bare TiN(100) surface, WF6 adsorbed on a full inhibitor layer of acetylacetone (enol) (bound by Hacac → C5H7O2* + ½ H2; 3.4 per nm²), 1.78 nm² supercell | r²SCAN+rVV10 (remark: its electronic state is in doubt; the adsorbed precursor is ionized, so this holds only at about one per cell) | closest F···H contact, F of the molecule to H of an inhibitor: 2.31 Å | W height of the precursor above the pristine layer's top heavy atom: 2.7 Å | sum of the Bader net atomic charges over the adsorbed molecule: -0.74 e